Simulation summary

r²SCAN with semicore states predicts that an In atom (bonded to 7 O at 2.14 to 2.46 Å) in a-InGaZnO$_{4}$ model prepared by cooling at 3 K/ps (defect-free, quenched sample 7) (remark: such values missed their lab check, which had only other elements; a learned potential made the glass) has a ¹¹⁵In NMR quadrupolar coupling parameter C_Q of -136 MHz.